DFT results

According to r2SCAN+rVV10, C12H8ClN3OS (space group P-1, #2) has a n(N 2p) per atom summed over filled states of 3.1, an occupied N 2p band center relative to the valence band maximum of -5.71 eV, a n(S 3p) per atom summed over filled states of 4.4, an occupied S 3p band center relative to the valence band maximum of -1.63 eV, a n(Cl 3p) per atom summed over filled states of 5.1 and an occupied Cl 3p band center relative to the valence band maximum of -3.78 eV.
At the r2SCAN level, GdPaRh2 (space group P21/m) shows a n(Pa 5f) per atom summed over filled states of 1.6, a band center ε_5f − EF of occupied Pa states of -2.13 eV, a n(Rh 4d) per atom summed over filled states of 8.2 and a band center ε_4d − EF of occupied Rh states of -3.11 eV.
According to r2SCAN+rVV10, GaInCdTeSe3 (space group P1, #1) has a n(Se 4p) per atom summed over filled states of 4.6 and an occupied Se 4p band center relative to the valence band maximum of -2.20 eV.
According to r2SCAN, InZnPt2Sr (space group I-4m2, #119) has a n(In 5p) per atom summed over filled states of 2.4 and a band center ε_5p − EF of occupied In states of -3.51 eV.
At the r2SCAN level, Ir2Eu2GeC (space group Immm, #71) shows a n(Eu 5d) per atom summed over filled states of 1.5, a band center ε_5d − EF of occupied Eu states of -3.32 eV, a n(Eu 4f) per atom summed over filled states of 6.8, a band center ε_4f − EF of occupied Eu states of -0.30 eV, a n(Ir 5d) per atom summed over filled states of 7.8 and a band center ε_5d − EF of occupied Ir states of -3.26 eV.
At the r2SCAN+rVV10 level, Sc4AsTe4 (space group C2/m, #12) shows a n(Sc 3d) per atom summed over filled states of 1.8, a band center ε_3d − EF of occupied Sc states of -3.02 eV, a n(As 4s) per atom summed over filled states of 1.6, a band center ε_4s − EF of occupied As states of -11.43 eV, a n(As 4p) per atom summed over filled states of 4.1 and a band center ε_4p − EF of occupied As states of -3.40 eV.
According to r2SCAN+U, Fe2Ra3O6 (space group I4/mmm, #139) has a n(Fe 3d) per atom summed over filled states of 5.8, an occupied Fe 3d band center relative to the valence band maximum of -5.20 eV, a n(O 2p) per atom summed over filled states of 5.3 and an occupied O 2p band center relative to the valence band maximum of -1.74 eV.
According to r2SCAN, Zn3Rh4Ge (space group R-3m, #166) has a n(Ge 4p) per atom summed over filled states of 2.9 and a band center ε_4p − EF of occupied Ge states of -4.57 eV.